A defect pair of substitutional N on the O site and a missing O atom (N<sub>O</sub>–v<sub>O</sub>) in baddeleyite-type HfO<sub>2</sub> (on the O site with 3 Hf neighbours at a mean 2.08 Å and the O site with 3 Hf neighbours at a mean 2.08 Å, net spin 1 μB at charge +2 and 0 μB at charge +1, in a metastable form at charge +1) was studied in HSE06 (remark: one charge is never the lowest (negative U); the host also self-traps holes; such values missed their lab check), where its luminescence band width at 0 K for capture of a hole by the defect with charge +1 equals 0.52 eV.
Substitutional F on the O site (F<sub>O</sub>) in ordered Hf<sub>0.5</sub>Zr<sub>0.5</sub>O<sub>2</sub> (space group Pc, monoclinic) (on the O site with 1 Hf + 2 Zr neighbours at a mean 2.11 Å, net spin 0 μB at charge +1 and 1 μB at charge 0, in a metastable form at charge +1) was studied in HISS (remark: the host also self-traps holes; such values missed their lab check), where its luminescence band width at 0 K for capture of a hole by the defect with charge 0 equals 0.59 eV.
A defect pair of substitutional Te and the C interstitial (Te<sub>Si</sub>–C<sub>i</sub>) in diamond cubic Si (net spin 1 μB at charge +1 and 0 μB at charge 0) was studied in DD-r²SCAN (remark: such values missed their lab check), where its free-to-bound emission linewidth at 0 K (electron capture in charge state +1) equals 0.12 eV and its luminescence band width at 0 K for capture of a hole by the defect with charge 0 equals 0.12 eV.
A defect pair of substitutional Ge on the Al site and a missing N atom (Ge<sub>Al</sub>–v<sub>N</sub>) in wurtzite AlN (space group P6<sub>3</sub>mc, hexagonal) (net spin 0 μB at charge +2 and 1 μB at charge +1) was studied in HSE06 (remark: such values missed their lab check), where its free-to-bound emission linewidth at 0 K (electron capture in charge state +2) equals 0.50 eV and its luminescence band width at 0 K for capture of a hole by the defect with charge +1 equals 0.49 eV.